Calculated properties

Q: What does PET-OMAD-S (machine-learned potential) give for the point defect Sn(Pb) in PdPb₂ (space group I4/mcm, tetragonal) (1 out of 16)?
A: The substitution energy is -0.3 eV.

Q: What does PBE+D3(BJ) give for MoSeTe (space group P-3m1)?
A: The V/N is 22 Å3/atom.

Q: What does DFT-PBE give for the point defect Au(P)× in Na₄AuCuP₂ (space group C2/m, monoclinic) (32 atoms/cell)?
A: The mean radial displacement of the defect's first coordination shell (positive outward) is 0.122 Å and the maximum host-atom displacement is 0.248 Å.

Task: estimate the DFT-PBE result for the (110) face of Heusler MgNi₂Sn (4.4 Å thick film).
Answer: N(E) within ~0.2 eV of E_F 0.612 states/eV per atom

Task: estimate the rev-vdW-DF2 result for the point defect Oᵢ× in NbWTe₄ (space group P6̄m2, hexagonal) (24 atoms/cell).
Answer: N(E) within ~0.4 eV of E_F 0.230 states/eV per atom

Task: estimate the DFT (LDA) result for a neutral Y-on-In antisite in Y3InN4 (space group Pmmm) (32-atom cell, from the pure elements) (remark: doubtful: it includes the strain energy of another functional's geometry).
Answer: ΔE_f -4.4 eV

Q: What does DFT (LDA) give for the (010) face of CdMnZnTe₃ (space group Imm2, orthorhombic) (6.6 Å thick film)?
A: The largest local magnetic moment (spin contribution) is 4.592 Bohr magnetons.

Task: estimate the DFT-PBE result for GaAl₃N₃P (space group P3m1, trigonal).
Answer: cell length a 3.300 Å, c 10.88 Å, ρ 3.619 g/cc, average nearest-neighbor distance ⟨d_NN⟩ 1.978 Å and minimum interatomic distance 1.917 Å